Simulation summary

gaseous AsCl2, name: arsenic dichloride by binary-encounter-Bethe (BEB) theory on G0W0 levels//ωB97X-D3(BJ) (remark: not checked against measurements) => electron-impact total ionization cross section (TICS) at 70 eV 10.8 Å², electron-impact total ionization cross section (TICS) at 100 eV 10.2 Å², electron-impact total ionization cross section (TICS) at 200 eV 7.63 Å², electron-impact total ionization cross section (TICS) at 500 eV 4.28 Å², electron-impact total ionization cross section (TICS) at 1000 eV 2.54 Å²
gaseous GaCl(NH2)2, name: diamidochlorogallium by binary-encounter-Bethe (BEB) theory on G0W0 levels//ωB97X-D3(BJ) (remark: not checked against measurements) => electron-impact total ionization cross section (TICS) at 70 eV 11.6 Å², electron-impact total ionization cross section (TICS) at 100 eV 11.4 Å², electron-impact total ionization cross section (TICS) at 200 eV 9.36 Å², electron-impact total ionization cross section (TICS) at 500 eV 5.80 Å², electron-impact total ionization cross section (TICS) at 1000 eV 3.63 Å²
gaseous SiEtCl2, name: dichloro(ethyl)silicon by binary-encounter-Bethe (BEB) theory on G0W0 levels//ωB97X-D3(BJ) (remark: not checked against measurements) => electron-impact total ionization cross section (TICS) at 70 eV 16.0 Å², electron-impact total ionization cross section (TICS) at 100 eV 15.3 Å², electron-impact total ionization cross section (TICS) at 200 eV 11.7 Å², electron-impact total ionization cross section (TICS) at 500 eV 6.65 Å², electron-impact total ionization cross section (TICS) at 1000 eV 3.98 Å²
gaseous SbHCl, name: chlorohydridoantimony by binary-encounter-Bethe (BEB) theory on G0W0 levels//ωB97X-D3(BJ) (remark: not checked against measurements) => electron-impact total ionization cross section (TICS) at 70 eV 8.82 Å², electron-impact total ionization cross section (TICS) at 100 eV 8.11 Å², electron-impact total ionization cross section (TICS) at 200 eV 5.94 Å², electron-impact total ionization cross section (TICS) at 500 eV 3.27 Å², electron-impact total ionization cross section (TICS) at 1000 eV 1.93 Å²
gaseous PtI, name: platinum monoiodide by binary-encounter-Bethe (BEB) theory on G0W0 levels//ωB97X-D3(BJ) (remark: not checked against measurements) => electron-impact total ionization cross section (TICS) at 70 eV 13.2 Å², electron-impact total ionization cross section (TICS) at 100 eV 12.5 Å², electron-impact total ionization cross section (TICS) at 200 eV 9.56 Å², electron-impact total ionization cross section (TICS) at 500 eV 5.49 Å², electron-impact total ionization cross section (TICS) at 1000 eV 3.30 Å²
gaseous SiMeF, name: fluoro(methyl)silicon by binary-encounter-Bethe (BEB) theory on G0W0 levels//ωB97X-D3(BJ) (remark: not checked against measurements) => electron-impact total ionization cross section (TICS) at 70 eV 7.46 Å², electron-impact total ionization cross section (TICS) at 100 eV 7.30 Å², electron-impact total ionization cross section (TICS) at 200 eV 5.87 Å², electron-impact total ionization cross section (TICS) at 500 eV 3.49 Å², electron-impact total ionization cross section (TICS) at 1000 eV 2.13 Å²
gaseous ZnMe(nPr), name: methyl(propyl)zinc by binary-encounter-Bethe (BEB) theory on G0W0 levels//ωB97X-D3(BJ) (remark: not checked against measurements) => electron-impact total ionization cross section (TICS) at 70 eV 15.4 Å², electron-impact total ionization cross section (TICS) at 100 eV 15.1 Å², electron-impact total ionization cross section (TICS) at 200 eV 12.4 Å², electron-impact total ionization cross section (TICS) at 500 eV 7.61 Å², electron-impact total ionization cross section (TICS) at 1000 eV 4.75 Å²
gaseous Hf(OMe)4(NCMe), name: (acetonitrile)tetramethoxohafnium by binary-encounter-Bethe (BEB) theory on G0W0 levels//ωB97X-D3(BJ) (remark: not checked against measurements) => electron-impact total ionization cross section (TICS) at 70 eV 31.8 Å², electron-impact total ionization cross section (TICS) at 100 eV 31.5 Å², electron-impact total ionization cross section (TICS) at 200 eV 25.6 Å², electron-impact total ionization cross section (TICS) at 500 eV 15.3 Å², electron-impact total ionization cross section (TICS) at 1000 eV 9.38 Å²
gaseous AlMe2I, name: iododimethylaluminium by binary-encounter-Bethe (BEB) theory on G0W0 levels//ωB97X-D3(BJ) (remark: not checked against measurements) => electron-impact total ionization cross section (TICS) at 70 eV 15.1 Å², electron-impact total ionization cross section (TICS) at 100 eV 14.1 Å², electron-impact total ionization cross section (TICS) at 200 eV 10.4 Å², electron-impact total ionization cross section (TICS) at 500 eV 5.82 Å², electron-impact total ionization cross section (TICS) at 1000 eV 3.45 Å²
gaseous AsH2Me, name: methylarsine by binary-encounter-Bethe (BEB) theory on G0W0 levels//ωB97X-D3(BJ) (remark: not checked against measurements) => electron-impact total ionization cross section (TICS) at 70 eV 8.25 Å², electron-impact total ionization cross section (TICS) at 100 eV 7.72 Å², electron-impact total ionization cross section (TICS) at 200 eV 5.78 Å², electron-impact total ionization cross section (TICS) at 500 eV 3.24 Å², electron-impact total ionization cross section (TICS) at 1000 eV 1.92 Å²
gaseous AsI, name: arsenic monoiodide by binary-encounter-Bethe (BEB) theory on G0W0 levels//ωB97X-D3(BJ) (remark: not checked against measurements) => electron-impact total ionization cross section (TICS) at 70 eV 9.75 Å², electron-impact total ionization cross section (TICS) at 100 eV 8.78 Å², electron-impact total ionization cross section (TICS) at 200 eV 6.25 Å², electron-impact total ionization cross section (TICS) at 500 eV 3.37 Å², electron-impact total ionization cross section (TICS) at 1000 eV 1.97 Å²
gaseous ScH(NMe2)2, name: bis(dimethylamido)hydridoscandium by binary-encounter-Bethe (BEB) theory on G0W0 levels//ωB97X-D3(BJ) (remark: not checked against measurements) => electron-impact total ionization cross section (TICS) at 70 eV 22.3 Å², electron-impact total ionization cross section (TICS) at 100 eV 21.5 Å², electron-impact total ionization cross section (TICS) at 200 eV 16.9 Å², electron-impact total ionization cross section (TICS) at 500 eV 9.90 Å², electron-impact total ionization cross section (TICS) at 1000 eV 5.99 Å²
gaseous WHCl4, name: tetrachlorohydridotungsten by binary-encounter-Bethe (BEB) theory on G0W0 levels//ωB97X-D3(BJ) (remark: not checked against measurements) => electron-impact total ionization cross section (TICS) at 70 eV 19.1 Å², electron-impact total ionization cross section (TICS) at 100 eV 18.2 Å², electron-impact total ionization cross section (TICS) at 200 eV 14.1 Å², electron-impact total ionization cross section (TICS) at 500 eV 8.08 Å², electron-impact total ionization cross section (TICS) at 1000 eV 4.85 Å²
gaseous Ti(NHMe)(OMe)3, name: trimethoxo(methylamido)titanium by binary-encounter-Bethe (BEB) theory on G0W0 levels//ωB97X-D3(BJ) (remark: not checked against measurements) => electron-impact total ionization cross section (TICS) at 70 eV 24.5 Å², electron-impact total ionization cross section (TICS) at 100 eV 24.3 Å², electron-impact total ionization cross section (TICS) at 200 eV 19.9 Å², electron-impact total ionization cross section (TICS) at 500 eV 12.0 Å², electron-impact total ionization cross section (TICS) at 1000 eV 7.31 Å²
gaseous AlCl(OMe), name: chloro(methoxo)aluminium by binary-encounter-Bethe (BEB) theory on G0W0 levels//ωB97X-D3(BJ) (remark: not checked against measurements) => electron-impact total ionization cross section (TICS) at 70 eV 11.2 Å², electron-impact total ionization cross section (TICS) at 100 eV 10.8 Å², electron-impact total ionization cross section (TICS) at 200 eV 8.43 Å², electron-impact total ionization cross section (TICS) at 500 eV 4.88 Å², electron-impact total ionization cross section (TICS) at 1000 eV 2.94 Å²
gaseous SiCl3(NEtMe), name: trichloro(ethylmethylamino)silane by binary-encounter-Bethe (BEB) theory on G0W0 levels//ωB97X-D3(BJ) (remark: not checked against measurements) => electron-impact total ionization cross section (TICS) at 70 eV 23.7 Å², electron-impact total ionization cross section (TICS) at 100 eV 22.8 Å², electron-impact total ionization cross section (TICS) at 200 eV 17.8 Å², electron-impact total ionization cross section (TICS) at 500 eV 10.3 Å², electron-impact total ionization cross section (TICS) at 1000 eV 6.17 Å²
gaseous WF3, name: tungsten trifluoride by binary-encounter-Bethe (BEB) theory on G0W0 levels//ωB97X-D3(BJ) (remark: not checked against measurements; a ground state's spin is unsure) => electron-impact total ionization cross section (TICS) at 70 eV 8.22 Å², electron-impact total ionization cross section (TICS) at 100 eV 8.54 Å², electron-impact total ionization cross section (TICS) at 200 eV 7.56 Å², electron-impact total ionization cross section (TICS) at 500 eV 4.88 Å², electron-impact total ionization cross section (TICS) at 1000 eV 3.08 Å²
gaseous GaMe3(SMe2), name: (dimethyl sulfide)trimethylgallium by binary-encounter-Bethe (BEB) theory on G0W0 levels//ωB97X-D3(BJ) (remark: not checked against measurements) => electron-impact total ionization cross section (TICS) at 70 eV 23.7 Å², electron-impact total ionization cross section (TICS) at 100 eV 22.8 Å², electron-impact total ionization cross section (TICS) at 200 eV 18.0 Å², electron-impact total ionization cross section (TICS) at 500 eV 10.6 Å², electron-impact total ionization cross section (TICS) at 1000 eV 6.51 Å²
gaseous ZnH(NH2), name: amidohydridozinc by binary-encounter-Bethe (BEB) theory on G0W0 levels//ωB97X-D3(BJ) (remark: not checked against measurements) => electron-impact total ionization cross section (TICS) at 70 eV 6.23 Å², electron-impact total ionization cross section (TICS) at 100 eV 6.27 Å², electron-impact total ionization cross section (TICS) at 200 eV 5.46 Å², electron-impact total ionization cross section (TICS) at 500 eV 3.63 Å², electron-impact total ionization cross section (TICS) at 1000 eV 2.35 Å²
gaseous SeCl(SMe), name: chloro(methanethiolato)selenium by binary-encounter-Bethe (BEB) theory on G0W0 levels//ωB97X-D3(BJ) (remark: not checked against measurements) => electron-impact total ionization cross section (TICS) at 70 eV 14.9 Å², electron-impact total ionization cross section (TICS) at 100 eV 14.0 Å², electron-impact total ionization cross section (TICS) at 200 eV 10.5 Å², electron-impact total ionization cross section (TICS) at 500 eV 5.92 Å², electron-impact total ionization cross section (TICS) at 1000 eV 3.52 Å²
gaseous WH5, name: tungsten pentahydride by binary-encounter-Bethe (BEB) theory on G0W0 levels//ωB97X-D3(BJ) (remark: not checked against measurements) => electron-impact total ionization cross section (TICS) at 70 eV 8.42 Å², electron-impact total ionization cross section (TICS) at 100 eV 7.93 Å², electron-impact total ionization cross section (TICS) at 200 eV 6.05 Å², electron-impact total ionization cross section (TICS) at 500 eV 3.46 Å², electron-impact total ionization cross section (TICS) at 1000 eV 2.07 Å²
gaseous AsH2(hmds), name: (bis(trimethylsilyl)amino)arsine by binary-encounter-Bethe (BEB) theory on Hartree-Fock orbitals with an ωB97M-V threshold (remark: not checked against measurements) => electron-impact total ionization cross section (TICS) at 70 eV 29.8 Å², electron-impact total ionization cross section (TICS) at 100 eV 28.6 Å², electron-impact total ionization cross section (TICS) at 200 eV 22.2 Å², electron-impact total ionization cross section (TICS) at 500 eV 12.8 Å², electron-impact total ionization cross section (TICS) at 1000 eV 7.66 Å²
gaseous SeS, name: selenium monosulfide by binary-encounter-Bethe (BEB) theory on G0W0 levels//ωB97X-D3(BJ) (remark: not checked against measurements) => electron-impact total ionization cross section (TICS) at 70 eV 8.06 Å², electron-impact total ionization cross section (TICS) at 100 eV 7.43 Å², electron-impact total ionization cross section (TICS) at 200 eV 5.44 Å², electron-impact total ionization cross section (TICS) at 500 eV 2.99 Å², electron-impact total ionization cross section (TICS) at 1000 eV 1.77 Å²
gaseous PtBr2(CO)2, name: dibromodicarbonylplatinum by binary-encounter-Bethe (BEB) theory on G0W0 levels//ωB97X-D3(BJ) (remark: not checked against measurements) => electron-impact total ionization cross section (TICS) at 70 eV 20.3 Å², electron-impact total ionization cross section (TICS) at 100 eV 19.7 Å², electron-impact total ionization cross section (TICS) at 200 eV 15.7 Å², electron-impact total ionization cross section (TICS) at 500 eV 9.30 Å², electron-impact total ionization cross section (TICS) at 1000 eV 5.66 Å²